Simulation summary

[DFT (r2SCAN)] Rh2SrY [P4/mmm]: ρλ product along the least favorable axis = 14.1 ×10⁻¹⁶ Ω m²
[DFT (r2SCAN)] Ga2Sr3 [P4/mbm]: ρλ product along the least favorable axis = 34.3 ×10⁻¹⁶ Ω m², transport spin polarisation = -12 %
[DFT (r2SCAN)] Sr2Pd2Au15 [R-3m]: ρλ product along the least favorable axis = 19.0 ×10⁻¹⁶ Ω m²
[r2SCAN+rVV10] AuBi2La [P4/nmm]: ρλ product along the least favorable axis = 38.5 ×10⁻¹⁶ Ω m²